First-principles data

MS-B86bl run on V3GaC (vanadium gallium carbide) (space group Pm-3m), constrained to the Ti3GaC lattice finished: calculated E_gap = 0.00 eV
mBJ run on Zr3Pd2Ni2P4 (space group Pm) finished: calculated E_gap = 0.00 eV
r²SCAN run on Hg2Cd4S3Se3 (space group P3m1), constrained to the Hg2Zn4S3Se3 lattice finished: calculated E_gap = 0.65 eV
r²SCAN run on Sr2HfPtO6 (strontium hafnium platinum oxide) (space group Fm-3m), at 2.5 GPa finished: calculated E_gap = 2.31 eV